Calculations on triclinic Cr2F9 (P1, No. 1) with r²SCANh yield a formation enthalpy of -2.5 eV per atom.
Calculations on trigonal Ba3PtI4 (P-3m1, No. 164) with rev-vdW-DF2 yield a formation enthalpy of -1.5 eV per atom.
With PBE, we obtain for rhombohedral RbIO3 (R3m, No. 160) a formation enthalpy of -0.9 eV per atom.
With PBE, we obtain for rhombohedral U2AsP (R-3m, No. 166) a formation enthalpy of -0.9 eV per atom.